Computed values

r²SCAN gives PbLa3TbSi3O13 (P63) a mass density of 6.15 g/cm3 and a signed distance to the hull of all other phases (positive above) of 2 meV/atom. rev-vdW-DF2 predicts that calcium lanthanum bismuth telluride (Ca2LaBiTe2) (P-3m1) has a mass density of 5.64 g/cm3 and a signed distance to the hull of all other phases (positive above) of 54 meV/atom. r²SCAN predicts that Sc3CS2 (P-3m1) has a mass density of 3.64 g/cm3, a signed distance to the hull of all other phases (positive above) of 39 meV/atom, an atomization energy per atom of 6.01 eV atom⁻¹ and a density of states at the Fermi level of 0.28 per eV per atom. r²SCAN predicts that Y2Ti3O9 (P212121) has a mass density of 4.71 g/cm3 and a signed distance to the hull of all other phases (positive above) of 47 meV/atom. r²SCAN gives xenotime-type scandium phosphate a mass density of 3.70 g/cm3, a signed distance to the hull of all other phases (positive above) of -151 meV/atom and an atomization energy per atom of 6.28 eV atom⁻¹. Measurements on it find a density of 3.71 g/cm³ (pretulite, calculated from X-ray cell). r²SCAN gives copper vanadium oxide (Cu4VO5) (P1) a mass density of 5.38 g/cm3, a signed distance to the hull of all other phases (positive above) of 30 meV/atom, an atomization energy per atom of 4.69 eV atom⁻¹ and a density of states at the Fermi level of 0.29 per eV per atom. PBEsol predicts that Sc2TiNbCN3 (P6_3mc) has a mass density of 5.60 g/cm3, a signed distance to the hull of all other phases (positive above) of 77 meV/atom and a density of states at the Fermi level of 0.08 per eV per atom. r²SCAN predicts that Fe2Ge3 (P-4c2) has a mass density of 7.82 g/cm3, a signed distance to the hull of all other phases (positive above) of 144 meV/atom and an atomization energy per atom of 4.09 eV atom⁻¹. r²SCAN+rVV10 gives Cs4Ta2S11 (Pca21) a mass density of 4.10 g/cm3, a signed distance to the hull of all other phases (positive above) of 2 meV/atom and an atomization energy per atom of 4.30 eV atom⁻¹. r²SCAN gives Ba2HgSbO6 (Fm-3m) a mass density of 7.72 g/cm3, a signed distance to the hull of all other phases (positive above) of 74 meV/atom, an atomization energy per atom of 4.30 eV atom⁻¹ and a density of states at the Fermi level of 0.28 per eV per atom. r²SCAN predicts that intermetallic Ni2Pt (Immm) has a mass density of 14.04 g/cm3, a signed distance to the hull of all other phases (positive above) of 15 meV/atom, an atomization energy per atom of 5.06 eV atom⁻¹ and a density of states at the Fermi level of 1.11 per eV per atom. r²SCAN gives TaCu3 (P4/mmm) a mass density of 11.76 g/cm3, a signed distance to the hull of all other phases (positive above) of 90 meV/atom, an atomization energy per atom of 4.82 eV atom⁻¹ and a density of states at the Fermi level of 0.64 per eV per atom.